WMo2Cr in P4mm, (110) surface, 4.3 Å film; DFT (PBEsol); surface energy γ 3.11 J m⁻²
Al5Co in P-3m1, no. 164, substitutional germanium impurity at the aluminum site (site 2 of 3), 1/20 substitution; SevenNet-0 (machine-learned potential); substitution energy E_sub 0.10 eV
(100) CuNi surface in Pnma, no. 62, 7.0 Å thick; DFT (PBEsol); electron work function 4.89 eV
SnSb2Te4 in R-3m, no. 166, substitutional lithium impurity at the tin site, 1/4 substitution; HSE06 hybrid DFT; computed width of the largest electronic gap close to E_F 0.683 eV; computed E_LUMO − E_HOMO 0.000 eV
Au2Pt in P-3m1, no. 164, neutral oxygen at an interstitial site, in the platinum-rich limit, using a cell of 27 atoms; MACE-MPA-0 (machine-learned potential); energy of formation 0.52 eV
(10-10) SnFe3Hf2 surface in P6_3/mmc, no. 194, 13.1 Å thick; MS-B86bl; density of electronic states g(E) within roughly 0.2 eV on either side of the Fermi level 0.587 states/eV per atom; spin polarization near the Fermi level -17.64 %; largest atomic spin magnetic moment 2.586 μ_B
(100) Ru5VTa2 surface in Pbam, no. 55, 5.3 Å thick; r2SCAN+SOC; electron work function 4.22 eV
ScLa4Mg3, slab model of the (110) surface, around 11 Å in thickness; SOGGA; density of electronic states g(E) within roughly 0.2 eV on either side of the Fermi level 1.348 states/eV per atom
Mo3WP6As2 in Cm, no. 8, substitutional silicon impurity at the phosphorus site (site 2 of 6), 1/18 substitution; SOGGA; density of electronic states g(E) within roughly 0.4 eV on either side of the Fermi level 0.227 states/eV per atom
(11-20) RuLiO3 surface in R-3c, no. 167, 10.1 Å thick; HSE06 hybrid DFT; computed E_gap 0.00 eV
Sn4SiGe5 in Cm, no. 8, neutral antisite silicon on the tin sublattice (site 2 of 4), 30 atoms per supercell; HSE12; density of electronic states g(E) within roughly 0.4 eV on either side of the Fermi level 0.022 states/eV per atom
TlAu3O6 in C2/m, neutral He interstitial, 30-atom cell, from the pure elements; r2SCAN+rVV10; energy of formation 0.49 eV
Ag15Pt19Zn2 in Cm, no. 8, intermediate pair; HSE06 hybrid DFT (remark: doubtful: it includes the strain energy of another functional's geometry); pair interaction energy E_int (negative values indicate attraction) -0.186 eV
ZnRu4Ti3 in R-3m, no. 166; DFT (PBEsol); lowest zone-center optical phonon frequency (negative if imaginary) 138.3 cm⁻¹
GaInB2P4 in Amm2, no. 38, neutral antisite phosphorus on the gallium sublattice, 32 atoms per supercell; DFT (PBEsol); density of electronic states g(E) within roughly 0.4 eV on either side of the Fermi level 0.156 states/eV per atom
(110) Ag5Zr surface in P4/mmm, no. 123, 4.1 Å thick; r2SCAN+SOC (remark: doubtful); density of electronic states g(E) within roughly 0.2 eV on either side of the Fermi level 0.805 states/eV per atom
WP2 in C2/m, neutral P vacancy (6-fold site), 36-atom cell; HISS; density of electronic states g(E) within roughly 0.4 eV on either side of the Fermi level 0.329 states/eV per atom
Ag3SbS2Se2 in C2, no. 5; HSE06 hybrid DFT (remark: doubtful); computed width of the largest electronic gap close to E_F 0.884 eV
(010) Mo3V surface in Immm, no. 71, 8.7 Å thick; DFT-LDA; computed E_gap 0.00 eV
KRb3H4 in Pm-3m, no. 221, neutral potassium-site vacancy, 32 atoms per supercell; HSE06 hybrid DFT; computed width of the largest electronic gap close to E_F 3.827 eV; computed E_LUMO − E_HOMO 0.000 eV; largest atomic spin magnetic moment 0.094 μ_B
Pt4Hf2Mg2SbAs3 in C2, no. 5; mBEEF (remark: doubtful: it includes the strain energy of another functional's geometry); formation energy referenced to the I-42d phases of MgHfPt2Sb2 and MgHfPt2As2 13.49 meV/atom
Pd3RhCa4 in P4/mmm, no. 123, neutral palladium-site vacancy (site 3 of 3), 32-atom supercell, referenced to the pure elements; r2SCAN meta-GGA; energy of formation 0.96 eV
Zn3Ca2 in P4/mbm, no. 127; SevenNet-0 (machine-learned potential) (remark: doubtful: it relaxed to a cell whose proportions differ from the given one's by over 8%; without LO-TO splitting); highest Γ-point phonon frequency 196 cm⁻¹
In5N2As2Sb in Cm, no. 8; DFT (PBEsol); lowest zone-center optical phonon frequency (negative if imaginary) 35.73 cm⁻¹